Computed values

crystal & symmetry & functional & result \\
\hline
RbNaCrO4 & P-3 & r²SCAN & calculated direct band gap 3.55 eV \\
LiAgFeF6 & Pc & a test of r²SCAN's magnetic order (no splitting calculated) & mean AM spin splitting at the HSE06 level 0.000 eV \\
GdAu6Si2 & I4/mmm & GGA-PBE & net magnetization 0.00 μB/atom \\
LiLaSnP2 & I-4m2 & r²SCAN & net magnetization 0.00 μB/atom \\
Tl2S & P-3m1 & r²SCAN+rVV10 & K0 21 GPa \\
laurionite-type Ba(OH)I & - & r²SCAN+rVV10 & net magnetization 0.00 μB/atom \\
Rb2PbCl6 & Fm-3m & DD-RSH-CAM with spin-orbit coupling & calculated energy band gap 3.96 eV \\
U2O3Cl4 & C2/m & r²SCAN+rVV10 & cell volume per atom 22.7 Å3/atom \\